First-principles data

[r²SCAN] La₂MgPd₃Ga₄ in No. 115: plasma frequency = 4.21 eV, rms Fermi velocity = 4.72 ×10⁵ m/s, resistivity times mean free path = 13.9 ×10⁻¹⁶ Ω m², lowest plasma frequency = 2.63 eV, highest plasma frequency = 4.81 eV, resistivity times mean free path along best axis = 10.8 ×10⁻¹⁶ Ω m²
[r²SCAN] Ba₃Ca₂(PO₄)₃F in No. 176: formation energy = -3.21 eV/atom
[r2SCAN+rVV10] GaGeBr in No. 63: electron mass within layers = 0.091 m_e, electron density of states mass = 0.14 m_e, effective density of conduction states at 300 K = 1.3e+18 per cm³, distance to the next conduction band = 0.15 eV, hole mass = 0.16 m_e, hole mass within layers = 0.11 m_e
[r2SCAN+U shifted to the HSE06 gap] LiMnVO4 in Cmcm: onset of direct absorption at 1 per μm = 3.63 eV, calculated onset above band gap = 0.09 eV, onset of direct absorption at 10 per μm = 3.69 eV, direct absorption at 589 nm = 0.00 per μm, efficiency of an ideal solar cell 0.5 μm thick by direct absorption = 0.8 %
[HSE06] FrNa₂PS₄ in No. 121: calculated band gap = 3.74 eV
[r²SCAN] V₂MnFe in No. 123: electrons per atom (filled shells, V 3d) = 3.9, band centre from the Fermi level (filled shells, V 3d) = -2.15 eV, electrons per atom (filled shells, Mn 3d) = 5.8, band centre from the Fermi level (filled shells, Mn 3d) = -2.68 eV, electrons per atom (filled shells, Fe 3d) = 6.7, band centre from the Fermi level (filled shells, Fe 3d) = -3.24 eV
[r²SCAN] PtAuAl₄ in No. 123: interband ε2 (3 eV) = 2.3, interband ε2 (5 eV) = 7.1
[r²SCAN] W₂MnFe₅B₂ in No. 127: net spin moment (with spin-orbit coupling) = 0.92 μB per formula unit